{"formula": "oxygen vacancy near the a-Al2O3/a-SiO2 interface", "case": "d = 4.7 Å from interface 1 into a-SiO2, local coordination 2 × Si", "xc": "r2SCAN", "remark": "one site in one model; a metastable level in HSE06; a lower state of another sort isn't counted; the same calculation in HSE06 missed its lab check", "defect level (+2/+1) above E_V of a-Al2O3 [eV]": 2.62, "defect level (+1/0) above E_V of a-Al2O3 [eV]": 0.04}